{"formula": "Ba3ReN4F", "sg": "Pnma", "case": "no spin", "xc": "r²SCAN+rVV10", "crystallographic density Dx [g/cm^3]": 6.58, "cohesive energy [eV per atom]": 5.44}
{"formula": "Mo3Si8W", "sg": "P4/mmm, no. 123", "xc": "DFT (r2SCAN)", "crystallographic density Dx [g/cm^3]": 7.21, "energy relative to competing phases [meV/atom]": 0, "cohesive energy [eV per atom]": 5.62, "DOS at the Fermi level [per eV per atom]": 0.07}
{"formula": "Hf3N2", "sg": "Immm, no. 71", "xc": "r²SCAN+rVV10", "crystallographic density Dx [g/cm^3]": 13.54, "energy relative to competing phases [meV/atom]": 73, "cohesive energy [eV per atom]": 7.54, "DOS at the Fermi level [per eV per atom]": 0.42}
{"formula": "Ca2Cd6F11Te5Tl5", "sg": "P-4m2, no. 115", "case": "treated as non-magnetic", "xc": "r²SCAN+rVV10", "crystallographic density Dx [g/cm^3]": 6.55, "cohesive energy [eV per atom]": 3.51}
{"formula": "Hg2NSc6", "sg": "Fm-3m, no. 225", "xc": "DFT-PBEsol", "crystallographic density Dx [g/cm^3]": 6.64, "energy relative to competing phases [meV/atom]": 21, "DOS at the Fermi level [per eV per atom]": 0.88}
{"formula": "ClF2In3", "sg": "P213, no. 198", "xc": "r²SCAN+rVV10", "crystallographic density Dx [g/cm^3]": 5.00, "cohesive energy [eV per atom]": 3.34}
{"formula": "C2GeTaTi2", "sg": "P63/mmc, no. 194", "xc": "DFT (r2SCAN)", "crystallographic density Dx [g/cm^3]": 8.21, "cohesive energy [eV per atom]": 6.96, "DOS at the Fermi level [per eV per atom]": 0.349}
{"formula": "AlCu2GaO4", "sg": "P2/m, no. 10", "xc": "DFT (r2SCAN)", "crystallographic density Dx [g/cm^3]": 5.75, "energy relative to competing phases [meV/atom]": 8, "cohesive energy [eV per atom]": 5.09}
{"formula": "MgNZr3", "sg": "P3m1, no. 156", "xc": "DFT (r2SCAN)", "crystallographic density Dx [g/cm^3]": 5.38, "energy relative to competing phases [meV/atom]": 91, "cohesive energy [eV per atom]": 5.46, "DOS at the Fermi level [per eV per atom]": 0.68}
{"formula": "O8Sr2Tl3Y", "sg": "P21/m, no. 11", "xc": "DFT (r2SCAN)", "crystallographic density Dx [g/cm^3]": 8.18, "energy relative to competing phases [meV/atom]": 0, "cohesive energy [eV per atom]": 4.64}
{"formula": "Ni2Re7Ti9", "sg": "P-31m, no. 162", "xc": "DFT (r2SCAN)", "crystallographic density Dx [g/cm^3]": 11.66, "energy relative to competing phases [meV/atom]": 27, "cohesive energy [eV per atom]": 6.24, "DOS at the Fermi level [per eV per atom]": 0.59}
{"formula": "BeCo3Re2Ti4", "sg": "P4/mmm, no. 123", "xc": "DFT (r2SCAN)", "crystallographic density Dx [g/cm^3]": 9.39, "energy relative to competing phases [meV/atom]": 70, "cohesive energy [eV per atom]": 5.53, "DOS at the Fermi level [per eV per atom]": 0.42}
{"formula": "Bi2Mg4O9", "sg": "P-3c1, no. 165", "xc": "DFT (r2SCAN)", "crystallographic density Dx [g/cm^3]": 6.35, "energy relative to competing phases [meV/atom]": -8, "cohesive energy [eV per atom]": 4.50}
{"formula": "ReW3Zr2", "sg": "R-3m, no. 166", "xc": "DFT (r2SCAN)", "crystallographic density Dx [g/cm^3]": 13.98, "energy relative to competing phases [meV/atom]": -20, "cohesive energy [eV per atom]": 7.37, "DOS at the Fermi level [per eV per atom]": 0.40}
{"formula": "As2Ca2Mn2O2Zn", "sg": "I4/mmm, no. 139", "xc": "DFT (r2SCAN)", "crystallographic density Dx [g/cm^3]": 4.95, "energy relative to competing phases [meV/atom]": 67, "cohesive energy [eV per atom]": 4.17}
{"formula": "Ti4GaC3", "sg": "P63/mmc", "xc": "DFT (r2SCAN)", "crystallographic density Dx [g/cm^3]": 5.18, "energy relative to competing phases [meV/atom]": -3, "cohesive energy [eV per atom]": 6.49, "DOS at the Fermi level [per eV per atom]": 0.22}